Calculations on Co3Al (Fm-3m) with r²SCAN yield a largest site-resolved magnetic moment of 2.10 μB, a Js of 1.26 T, an absolute value of the spin polarization at EF of 58 % and an energy change from FM to the most stable non-FM ordering of 95 meV per magnetic atom.

Calculations on Pr2Ni7 (R-3m) with r²SCAN (remark: 4f moments left out; the magnetic order is undecided) yield a largest site-resolved magnetic moment of 0.49 μB, a Js of 0.15 T, an absolute value of the spin polarization at EF of 44 % and an energy change from FM to the most stable non-FM ordering of 1 meV per magnetic atom. As measured, Pr2Ni7 (phase not stated) has a saturation moment per atom of 0.484 μB (probably not fully saturated).

Calculations on Mn2Sn3O8 (C2/m, monoclinic) with r²SCAN+U yield a largest site-resolved magnetic moment of 4.14 μB, a Js of 0.00 T and an energy change from FM to the most stable non-FM ordering of -1 meV per magnetic atom.

Calculations on TiMn2GaC2 (P6_3/mmc, hexagonal) with r²SCAN yield a largest site-resolved magnetic moment of 2.28 μB, a Js of 0.00 T, an absolute value of the spin polarization at EF of 0.00 % and an energy change from FM to the most stable non-FM ordering of -35 meV per magnetic atom.

Calculations on Gd2OSe2 (Pnma, orthorhombic) with r²SCAN yield a largest site-resolved magnetic moment of 6.87 μB, a Js of 0.00 T and an energy change from FM to the most stable non-FM ordering of -5 meV per magnetic atom.

With r²SCAN, we obtain for Sc5Se4 (I4/m, tetragonal) (remark: the magnetic order is undecided) a largest site-resolved magnetic moment of 0.26 μB, a Js of 0.00 T, an absolute value of the spin polarization at EF of 0.00 % and an energy change from FM to the most stable non-FM ordering of -2 meV per magnetic atom.

With r²SCAN, we obtain for Sc2V3O8 (C2/m, monoclinic) a largest site-resolved magnetic moment of 1.38 μB, a Js of 0.00 T and an energy change from FM to the most stable non-FM ordering of -16 meV per magnetic atom.

With r²SCAN, we obtain for Ti2GeH (P6_3/mmc, hexagonal) (remark: the magnetic order is undecided) a largest site-resolved magnetic moment of 0.26 μB, a Js of 0.21 T, an absolute value of the spin polarization at EF of 4 % and an energy change from FM to the most stable non-FM ordering of 2 meV per magnetic atom.

Calculations on MnFe (Pm-3m, cubic) with r²SCAN yield a largest site-resolved magnetic moment of 3.26 μB, a Js of 0.00 T, an absolute value of the spin polarization at EF of 0.00 % and an energy change from FM to the most stable non-FM ordering of -123 meV per magnetic atom.

With r²SCAN, we obtain for SmFeAl4 (Pmma, orthorhombic) (remark: 4f moments left out) a largest site-resolved magnetic moment of 1.47 μB, a Js of 0.00 T, an absolute value of the spin polarization at EF of 0.00 % and an energy change from FM to the most stable non-FM ordering of -45 meV per magnetic atom.

With r²SCAN, we obtain for Mn2SnS4 (Pnma, orthorhombic) a largest site-resolved magnetic moment of 4.33 μB, a Js of 0.00 T and an energy change from FM to the most stable non-FM ordering of -60 meV per magnetic atom.

With r²SCAN, we obtain for L12 Pd3Au (Pm-3m, cubic) (remark: the magnetic order is undecided) a largest site-resolved magnetic moment of 0.25 μB, a Js of 0.14 T, an absolute value of the spin polarization at EF of 34 % and an energy change from FM to the most stable non-FM ordering of 3 meV per magnetic atom.